Simulation summary

1. MgZnTe2 (F-43m): r2SCAN, averaged at 300 K avg. mh* 0.72 mₑ
2. CdGe2O6Zn (No. 14): r2SCAN, averaged at 300 K avg. mh* 3.55 mₑ
3. HfS6Sn2 (No. 164): r2SCAN+rVV10, averaged at 300 K avg. mh* 1.15 mₑ
4. FeGaS4Tl2 (No. 5): r2SCAN+rVV10, averaged at 300 K avg. mh* 1.29 mₑ
5. PbS4Sr3 (No. 47): r2SCAN, averaged at 300 K avg. mh* 0.48 mₑ
6. Hg2AsI (Pmma): r2SCAN+D4, averaged at 300 K avg. mh* 0.59 mₑ
7. scandium oxide bromide (No. 59): r2SCAN+D4, averaged at 300 K avg. mh* 1.71 mₑ
8. Pb4Al2O7 (P-3m1): r2SCAN, averaged at 300 K avg. mh* 1.13 mₑ
9. BaZn2P2 (P-3m1): r2SCAN, averaged at 300 K avg. mh* 0.40 mₑ
10. P2S6Sn (No. 146): r2SCAN, averaged at 300 K avg. mh* 1.33 mₑ
11. α-stannous sulfide (No. 62): r2SCAN, averaged at 300 K avg. mh* 0.33 mₑ [measured: hole mass 0.95 m_e (orthorhombic, density-of-states)]
12. potassium calcium triiodide (No. 62): r2SCAN+rVV10, averaged at 300 K avg. mh* 1.58 mₑ
13. As2Ga2K2O7 (No. 44): r2SCAN, averaged at 300 K avg. mh* 2.20 mₑ
14. monoclinic zinc tungsten oxide: r2SCAN, averaged at 300 K avg. mh* 2.17 mₑ
15. calcite-type zinc(II) carbonate: r2SCAN, averaged at 300 K avg. mh* 1.82 mₑ
16. monoclinic barium bismuth oxide (No. 12): a calculation of effective masses (r2SCAN on HSE06's structure, without spin-orbit coupling) avg. mh* 0.69 mₑ, electron DOS mass 0.32 mₑ, lightest principal electron mass 0.18 mₑ, maximum directional electron effective mass 0.37 mₑ, energy separation to the next conduction band at the CBM 4.27 eV, hole DOS mass 3.76 mₑ
17. ordered Sn0.5Si0.5O2 (No. 88): r2SCAN, averaged at 300 K avg. mh* 3.43 mₑ
18. O4SbTa (No. 15): r2SCAN, averaged at 300 K avg. mh* 0.70 mₑ
19. N4WZn3 (No. 215): r2SCAN, averaged at 300 K avg. mh* 1.13 mₑ
20. lanthanum oxytelluride (No. 139): r2SCAN+rVV10, averaged at 300 K avg. mh* 0.57 mₑ
21. SbI3 (P63/mmc): r2SCAN+D4, averaged at 300 K avg. mh* 0.77 mₑ
22. As3CuMn2Sr2 (No. 194): r2SCAN, averaged at 300 K avg. mh* 0.34 mₑ
23. β-tellurium(I) iodide: r2SCAN+rVV10, averaged at 300 K avg. mh* 1.29 mₑ
24. Hg2IN (No. 227): r2SCAN+rVV10, averaged at 300 K avg. mh* 2.47 mₑ